Within r2SCAN shifted to the HSE06 gap, trigonal NaCuMgF6 in P312, no. 149 is found to have an onset of direct absorption at 1 per μm of 4.29 eV, a theoretical onset above band gap of 0.02 eV, an onset of direct absorption at 10 per μm of 4.74 eV, a direct absorption at 589 nm of 0.00 per μm and an efficiency of an ideal solar cell 0.5 μm thick by direct absorption of 0.0 %.

Within r2SCAN+rVV10 shifted to the HSE06 gap, triclinic C20H22F4I2N4O2 in P-1, no. 2 is found to have an onset of direct absorption at 1 per μm of 4.35 eV, a theoretical onset above band gap of 0.22 eV, an onset of direct absorption at 10 per μm of 4.71 eV, a direct absorption at 589 nm of 0.00 per μm and an efficiency of an ideal solar cell 0.5 μm thick by direct absorption of 0.0 %.

Within r2SCAN+rVV10 shifted to the HSE06 gap, monoclinic C4H4N2 in P21/c, no. 14 is found to have an onset of direct absorption at 1 per μm of 4.39 eV, a theoretical onset above band gap of 0.38 eV, an onset of direct absorption at 10 per μm of 5.75 eV, a direct absorption at 589 nm of 0.00 per μm and an efficiency of an ideal solar cell 0.5 μm thick by direct absorption of 0.0 %.

Within r2SCAN shifted to the HSE06 gap, hexagonal Rb6CaO4 in P63mc, no. 186 is found to have an onset of direct absorption at 1 per μm of 3.31 eV, a theoretical onset above band gap of 0.48 eV, an onset of direct absorption at 10 per μm of 3.73 eV, a direct absorption at 589 nm of 0.00 per μm and an efficiency of an ideal solar cell 0.5 μm thick by direct absorption of 2.0 %.